{"compound": "coincidence interface of C54 TiSi2(001) with Ru(0001)", "system": "matched at 1:3 surface cells, rotated by 29.9°, Ru strained by 2% and 1.4%, with a the shortest axis and c the longest", "method": "r2SCAN+rVV10", "remark": "not checked against measurements; an idealized interface", "work of separation for cohesive failure in the TiSi2, leaving its interfacial layer bonded to the other side [J/m^2]": 3.94}
{"compound": "coincidence interface of C54 TiSi2(001) with bcc Ta(110)", "system": "matched at 6:15 surface cells, rotated by 10.7°, Ta strained by 1.6% and 0.2%, with a the shortest axis and c the longest", "method": "r2SCAN", "remark": "not checked against measurements; an idealized interface; its electronic or magnetic state is unsure", "work of separation for cohesive failure in the TiSi2, leaving its interfacial layer bonded to the other side [J/m^2]": 2.99}
{"compound": "the coincidence interface of C54 TiSi2(001) with Si-terminated 3C-SiC(111)", "system": "matched at 3:7 surface cells, rotated by 10.7°, SiC strained by 1.6% and 1%, with a the shortest axis and c the longest", "method": "PBEsol", "remark": "not checked against measurements; an idealized interface; its electronic or magnetic state is unsure", "work of separation for cohesive failure in the TiSi2, leaving its interfacial layer bonded to the other side [J/m^2]": 3.23}
{"compound": "coincidence interface of C54 TiSi2(001) with Ta-terminated WC-type TaN(0001)", "system": "lattice-matched with 7:19 surface cells at a relative rotation of 4.2°, TaN lattice strained -1.2% and -1.8%, lattice parameters ordered a < b < c", "method": "PBEsol", "remark": "not checked against measurements; an idealized interface; its electronic or magnetic state is unsure", "work of separation for cohesive failure in the TiSi2, leaving its interfacial layer bonded to the other side [J/m^2]": 3.29}